Calculated properties

ωB97M-V//ωB97X-D3(BJ) run on gaseous IrO2F, name: fluorodioxoiridium (remark: not checked against measurements; spin-contaminated) finished: negative-ion vertical detachment energy = 3.09 eV
r2SCAN-D4//ωB97X-D3(BJ) run on gaseous IrI, name: iridium monoiodide (remark: not checked against measurements; a ground state's spin is unsure; probably a little low, as the bonds to iodine come out too short) finished: negative-ion vertical detachment energy = 2.26 eV
r2SCAN-D4//ωB97X-D3(BJ) run on gaseous IrO, name: iridium monoxide (remark: not checked against measurements; includes a large, rough spin-orbit shift) finished: negative-ion vertical detachment energy = 2.23 eV
B2GP-PLYP-D3(BJ)//ωB97X-D3(BJ) run on gaseous WF3, name: tungsten trifluoride (remark: not checked against measurements) finished: negative-ion vertical detachment energy = 1.33 eV
PBE0-D3(BJ)//ωB97X-D3(BJ) run on gaseous Si(CH2SiMe3)F3, name: trifluoro(trimethylsilylmethyl)silane (remark: not checked against measurements; the ion is at best metastable) finished: negative-ion vertical detachment energy = 1.89 eV
CCSD(T)//ωB97X-D3(BJ) run on gaseous FeF, name: iron monofluoride (remark: not checked against measurements) finished: negative-ion vertical detachment energy = 1.48 eV
CCSD(T)//ωB97X-D3(BJ) run on gaseous (CF3)2C=CH2, name: hexafluoroisobutene (remark: not checked against measurements) finished: negative-ion vertical detachment energy = 0.78 eV
B2GP-PLYP-D3(BJ)//ωB97X-D3(BJ) run on gaseous RhH2Cl, name: chlorodihydridorhodium (remark: not checked against measurements) finished: negative-ion vertical detachment energy = 3.29 eV
PBE0-D3(BJ)//ωB97X-D3(BJ) run on gaseous Ru(PF3)3, name: tris(trifluorophosphine)ruthenium (remark: not checked against measurements) finished: negative-ion vertical detachment energy = 3.23 eV
B2GP-PLYP-D3(BJ)//ωB97X-D3(BJ) run on gaseous Ti(NEtMe), name: (ethylmethylamido)titanium (remark: not checked against measurements) finished: negative-ion vertical detachment energy = 0.71 eV
PBE0-D3(BJ)//ωB97X-D3(BJ) run on gaseous Ir(OMe), name: methoxoiridium (remark: not checked against measurements; a ground state's spin is unsure; not a one-electron transition, so may not be a spectrum's first strong band) finished: negative-ion vertical detachment energy = 1.40 eV
B2GP-PLYP-D3(BJ)//ωB97X-D3(BJ) run on gaseous Ir(thd), name: (2,2,6,6-tetramethyl-3,5-heptanedionato)iridium (remark: not checked against measurements; a ground state's spin is unsure; spin-contaminated; lacks the spin-orbit correction) finished: negative-ion vertical detachment energy = 1.22 eV
r2SCAN-D4//ωB97X-D3(BJ) run on gaseous RhMe, name: methylrhodium (remark: not checked against measurements) finished: negative-ion vertical detachment energy = 0.91 eV
r2SCAN-D4//ωB97X-D3(BJ) run on gaseous InMe2I, name: iododimethylindium (remark: not checked against measurements; probably a little low, as the bonds to iodine come out too short) finished: negative-ion vertical detachment energy = 1.83 eV
B2GP-PLYP-D3(BJ)//ωB97X-D3(BJ) run on gaseous SiH3(Me-amd), name: (N,N'-dimethylacetamidinato)silane (remark: not checked against measurements; the ion is at best metastable) finished: negative-ion vertical detachment energy = 0.65 eV
CCSD(T)//ωB97X-D3(BJ) run on gaseous CrO, name: chromium monoxide (remark: not checked against measurements; a ground state's spin is unsure; spin-contaminated) finished: negative-ion vertical detachment energy = 1.28 eV
ωB97M-V//ωB97X-D3(BJ) run on gaseous WOCl2, name: dichlorooxotungsten (remark: not checked against measurements) finished: negative-ion vertical detachment energy = 2.10 eV
CCSD(T)//ωB97X-D3(BJ) run on gaseous PHBr2, name: dibromophosphine (remark: not checked against measurements; spin-contaminated) finished: negative-ion vertical detachment energy = 3.75 eV
B2GP-PLYP-D3(BJ)//ωB97X-D3(BJ) run on gaseous AgCl(PMe3), name: chloro(trimethylphosphine)silver (remark: not checked against measurements; the ion is at best metastable) finished: negative-ion vertical detachment energy = 0.82 eV
CCSD(T)//ωB97X-D3(BJ) run on gaseous Ni(NMe2), name: (dimethylamido)nickel (remark: not checked against measurements; a ground state's spin is unsure; spin-contaminated) finished: negative-ion vertical detachment energy = 1.05 eV
ωB97M-V//ωB97X-D3(BJ) run on gaseous ZrCl(NH2)3, name: triamidochlorozirconium (remark: not checked against measurements; the ion is at best metastable) finished: negative-ion vertical detachment energy = 0.93 eV
CCSD(T)//ωB97X-D3(BJ) run on gaseous CF3CH=CHCF3, name: (E)-1,1,1,4,4,4-hexafluoro-2-butene (remark: not checked against measurements) finished: negative-ion vertical detachment energy = 1.06 eV
B2GP-PLYP-D3(BJ)//ωB97X-D3(BJ) run on gaseous Co(allyl)(CO)2, name: (allyl)dicarbonylcobalt (remark: not checked against measurements; spin-contaminated) finished: negative-ion vertical detachment energy = 1.55 eV
ωB97M-V//ωB97X-D3(BJ) run on gaseous Cu(acac)(NH3), name: (acetylacetonato)(ammine)copper (remark: not checked against measurements; the ion is at best metastable) finished: vertical photodetachment energy of the anion (loosely associated fragments) = 0.91 eV
PBE0-D3(BJ)//ωB97X-D3(BJ) run on gaseous WF2(NH2), name: amidodifluorotungsten (remark: not checked against measurements) finished: negative-ion vertical detachment energy = 0.79 eV
r2SCAN-D4//ωB97X-D3(BJ) run on gaseous CoHF2, name: difluorohydridocobalt (remark: not checked against measurements; not a one-electron transition, so may not be a spectrum's first strong band) finished: negative-ion vertical detachment energy = 3.40 eV
PBE0-D3(BJ)//ωB97X-D3(BJ) run on gaseous Te(iPr), name: isopropyltellurium (remark: not checked against measurements) finished: negative-ion vertical detachment energy = 1.72 eV
r2SCAN-D4//ωB97X-D3(BJ) run on gaseous WS2, name: tungsten disulfide (remark: not checked against measurements) finished: negative-ion vertical detachment energy = 2.90 eV
r2SCAN-D4//ωB97X-D3(BJ) run on gaseous HfCp2, name: bis(cyclopentadienyl)hafnium (remark: not checked against measurements; more diffuse functions might bind the anion more) finished: negative-ion vertical detachment energy = 0.32 eV
r2SCAN-D4//ωB97X-D3(BJ) run on gaseous CMe2, name: dimethylcarbon (remark: not checked against measurements) finished: negative-ion vertical detachment energy = 0.45 eV
r2SCAN-D4//ωB97X-D3(BJ) run on gaseous HfH2F, name: fluorodihydridohafnium (remark: not checked against measurements) finished: negative-ion vertical detachment energy = 0.77 eV
ωB97M-V//ωB97X-D3(BJ) run on gaseous CrO2F, name: fluorodioxochromium (remark: not checked against measurements; spin-contaminated) finished: negative-ion vertical detachment energy = 3.74 eV